DFT results

PW6B95-D3(BJ)//ωB97X-D3(BJ) (ωB97X-V for some structures) gives the gas-phase oxidative addition Ru(C6H6) + CH3OH → RuH(C6H6)(CH3O) (remark: the same calculation in ωB97M-V missed its lab check on transition metals' reaction enthalpies) a 298 K reaction enthalpy of -147.0 kJ mol⁻¹.
r²SCAN-D4//PBE0-D3(BJ) predicts that the gas-phase reaction SiCl3N(C(CH3)(NCH3))(CH3) → SiCl3NHCH3 + CH3NCCH2 (remark: not checked against measurements) has a ΔH_298K of reaction of 154.0 kJ mol⁻¹.
r²SCAN-D4//PBE0-D3(BJ) predicts that the gas-phase reaction W(OMe)6 + H2O → W(OH)(OMe)5 + MeOH (remark: not checked against measurements) has a ΔH_298K for the reaction of 14.4 kJ mol⁻¹.
ωB97M-V//ωB97X-D3(BJ) predicts that the protolytic elimination of HI from SiH2I2 + CH3OH to form SiH2IOCH3 in the gas phase has a 298 K reaction enthalpy of -30.9 kJ mol⁻¹, a molar Gibbs energy change on reaction at 100 °C and a pressure of 1 bar of -28.3 kJ mol⁻¹, a molar Gibbs energy change on reaction at 200 °C and a pressure of 1 bar of -27.5 kJ mol⁻¹, a molar Gibbs energy change on reaction at 300 °C and a pressure of 1 bar of -26.8 kJ mol⁻¹ and a molar Gibbs energy change on reaction at 400 °C and a pressure of 1 bar of -26.1 kJ mol⁻¹.
PBE0-D3(BJ)//ωB97X-D3(BJ) predicts that the gas-phase reaction HfCl4 + Si(OOH)(OSiH3)3 → Hf(OOSi(OSiH3)3)Cl3 + HCl (second reactant: a molecular model of a hydroperoxide; surface modeled: silica) (remark: not checked against measurements; the new group bends back onto the metal, which a surface may not allow) has a 298 K reaction enthalpy of -25.7 kJ mol⁻¹.
ωB97M(2)//PBE0-D3(BJ) gives the gas-phase reaction CH3C(CH2)NH2 → CH2CCH2 + NH3 (remark: not checked against measurements) a ΔH_298K of reaction of 133.8 kJ mol⁻¹.
ωB97M-V//ωB97X-D3(BJ) gives the protolytic elimination of HCl from RhCl3 + HCOOH to form Rh(HCOO)Cl2 in the gas phase (remark: this method missed its lab check on transition metals' reaction enthalpies; a ground state's spin is unsure) a 298 K reaction enthalpy of -13.2 kJ mol⁻¹, a molar Gibbs energy change on reaction at 100 °C and a pressure of 1 bar of -5.3 kJ mol⁻¹, a molar Gibbs energy change on reaction at 200 °C and a pressure of 1 bar of -3.4 kJ mol⁻¹, a molar Gibbs energy change on reaction at 300 °C and a pressure of 1 bar of -1.7 kJ mol⁻¹ and a molar Gibbs energy change on reaction at 400 °C and a pressure of 1 bar of -0.1 kJ mol⁻¹.
CCSD(T)//PBE0-D3(BJ) predicts that the gas-phase reaction AlH2Cp → AlH + CpH (remark: the same calculation in ωB97M-V missed its lab check) has a ΔH_298K of reaction of 189.1 kJ mol⁻¹.
RPBE//PBE0-D3(BJ) predicts that the gas-phase reaction AlH2(CH2CHCH2) → AlH + CH3CHCH2 (remark: the same calculation in ωB97M-V missed its lab check) has a ΔH_298K of reaction of 116.4 kJ mol⁻¹.
r²SCAN-D4//PBE0-D3(BJ) predicts that the gas-phase reaction Ta(CH3)3Cl2 → Ta(CH3)3Cl + Cl (remark: not checked against measurements) has a ΔH_298K of reaction of 431.7 kJ mol⁻¹.
ωB97M-V//PBE0-D3(BJ) predicts that the gas-phase reaction MoCl6 + H2O → MoCl5(OH) + HCl (remark: not checked against measurements) has a ΔH_298K for the reaction of -18.0 kJ mol⁻¹, a ΔG_r at 298 K and 1 bar of -24 kJ mol⁻¹, a ΔG_r at 500 K and 1 bar of -29 kJ mol⁻¹ and a ΔG_r at 700 K and 1 bar of -34 kJ mol⁻¹.
PBE0-D3(BJ) predicts that the gas-phase reaction La(NEt2)3 → La(NHEt)(NEt2)2 + C2H4 (remark: not checked against measurements) has a ΔH_298K for the reaction of 95.2 kJ mol⁻¹ and a reaction entropy at a temperature of 298 K and a pressure of 1 bar of 179 J/(mol K).
ωB97M-V//PBE0-D3(BJ) gives the gas-phase reaction Al(iPr-amd)Cl2 → Al(CH3)Cl2 + CH3CH(CH3)NC(CH3)NCHCH3 (iPr-amd: N,N'-diisopropylacetamidinate) (remark: not checked against measurements) a ΔH_298K of reaction of 286.1 kJ mol⁻¹.
r²SCAN+rVV10//PBE0-D3(BJ) gives the gas-phase reaction WOBr3 → WBr3 + O (remark: not checked against measurements) a ΔH_298K of reaction of 697.2 kJ mol⁻¹.
r²SCAN-D4//PBE0-D3(BJ) predicts that the gas-phase reaction Al(C2H5)2(CH3) → Al(C2H5)(CH2)(CH3) + CH3 (remark: not checked against measurements) has a ΔH_298K of reaction of 309.0 kJ mol⁻¹.
PBE0-D3(BJ) predicts that the gas-phase reaction HfF4 + H2S → HfF3(SH) + HF (remark: not checked against measurements) has a ΔH_298K for the reaction of 82.5 kJ mol⁻¹ and a reaction entropy at a temperature of 298 K and a pressure of 1 bar of 18 J/(mol K).
optB88-vdW//PBE0-D3(BJ) predicts that the gas-phase reaction Sc(Me-amd)Cp2 → Sc(Me-amd)Cp + Cp (Me-amd: N,N'-dimethylacetamidinate) (remark: not checked against measurements) has a ΔH_298K of reaction of 392.5 kJ mol⁻¹.
r²SCAN-D4//PBE0-D3(BJ) gives the gas-phase reaction RhCp(C2H4)2 + NH3 → Rh(NH2)(C2H4)2 + CpH (remark: not checked against measurements) a ΔH_298K for the reaction of 195.7 kJ mol⁻¹.
PW6B95-D3(BJ)//ωB97X-D3(BJ) gives the gas-phase reaction Ru(C2H5)Cp(CO)2 + C6H5OH → Ru(OC6H5)(C2H5)(CO)2 + CpH (second reactant: a molecular model of a phenolic hydroxyl; surface modeled: an oxidised carbon mask, or a resist) (remark: not checked against measurements; the new group bends back onto the metal, which a surface may not allow) a 298 K reaction enthalpy of 142.2 kJ mol⁻¹.
r²SCAN+rVV10//PBE0-D3(BJ) gives the gas-phase reaction Al(C2H5)2Br → Al(C2H5)(CH2)Br + CH3 (remark: not checked against measurements) a ΔH_298K of reaction of 314.1 kJ mol⁻¹.
optB88-vdW//PBE0-D3(BJ) predicts that the gas-phase reaction HiPr-amd → CH3CH(CH3)NHC(CH3)NH + CH3CHCH2 (HiPr-amd: N,N'-diisopropylacetamidine) (remark: not checked against measurements) has a ΔH_298K of reaction of 71.0 kJ mol⁻¹.
PBE0-D3(BJ) predicts that the gas-phase reaction Si(OH)(OtBu)3 + HF → SiF(OH)(OtBu)2 + tBuOH (remark: not checked against measurements) has a ΔH_298K for the reaction of -33.9 kJ mol⁻¹ and a reaction entropy at a temperature of 298 K and a pressure of 1 bar of 55 J/(mol K).
PBE0-D3(BJ) gives the gas-phase reaction Ir(acac)(cod) + NH3 → Ir(NH2)(cod) + Hacac (acac: acetylacetonato, cod: 1,5-cyclooctadiene) (remark: not checked against measurements; a species has a lower, rearranged form) a ΔH_298K for the reaction of 170.4 kJ mol⁻¹ and a reaction entropy at a temperature of 298 K and a pressure of 1 bar of 65 J/(mol K).
r²SCAN+rVV10//PBE0-D3(BJ) gives the gas-phase reaction CH2CHCHCCCH2 → CH2CCHCCCH2 + H (remark: not checked against measurements) a ΔH_298K of reaction of 363.8 kJ mol⁻¹.
RPBE//PBE0-D3(BJ) gives the gas-phase reaction AlH(CH3)F → Al(CH3)F + H (remark: not checked against measurements) a ΔH_298K of reaction of 322.5 kJ mol⁻¹.
PBE0-D3(BJ) gives the gas-phase reaction In(NMe2) → InH + MeN=CH2 (remark: not checked against measurements) a ΔH_298K for the reaction of 154.7 kJ mol⁻¹ and a reaction entropy at a temperature of 298 K and a pressure of 1 bar of 143 J/(mol K).
ωB97M(2)//PBE0-D3(BJ) predicts that the gas-phase reaction CH3C(CH3)NH → CH3C(CH3)N + H (remark: not checked against measurements) has a ΔH_298K of reaction of 379.0 kJ mol⁻¹.
rev-vdW-DF2//PBE0-D3(BJ) gives the gas-phase reaction Nb(CH3)3Cl2 → Nb(CH3)Cl2 + C2H6 (remark: not checked against measurements) a ΔH_298K of reaction of 111.5 kJ mol⁻¹.
PW6B95-D3(BJ)//ωB97X-D3(BJ) predicts that the protolytic elimination of HBr from SiBr4 + N2H4 to form SiBr3NHNH2 in the gas phase has a 298 K reaction enthalpy of 6.5 kJ mol⁻¹.
PW6B95-D3(BJ)//ωB97X-D3(BJ) predicts that the gas-phase protolysis Rh(CH2CHCH2)(CO)2 + HCl → RhCl(CO)2 + CH3CHCH2 (remark: the same calculation in ωB97M-V missed its lab check on transition metals' reaction enthalpies) has a 298 K reaction enthalpy of 26.3 kJ mol⁻¹.
PW6B95-D3(BJ)//ωB97X-D3(BJ) predicts that the gas-phase oxidative addition PtCl2(CO)2 + H2 → PtH2Cl2(CO)2 (remark: the same calculation in ωB97M-V missed its lab check on transition metals' reaction enthalpies) has a 298 K reaction enthalpy of 91.6 kJ mol⁻¹.
ωB97M-V//ωB97X-D3(BJ) predicts that the homogeneous gas reaction in which RhF6 and BH3 swap ligands to yield RhHF5 and BH2F (remark: not checked against measurements; a species has a lower, rearranged form) has a 298 K reaction enthalpy of -222.8 kJ mol⁻¹, a molar Gibbs energy change on reaction at 100 °C and a pressure of 1 bar of -243.3 kJ mol⁻¹, a molar Gibbs energy change on reaction at 200 °C and a pressure of 1 bar of -248.3 kJ mol⁻¹, a molar Gibbs energy change on reaction at 300 °C and a pressure of 1 bar of -253.2 kJ mol⁻¹ and a molar Gibbs energy change on reaction at 400 °C and a pressure of 1 bar of -258.0 kJ mol⁻¹.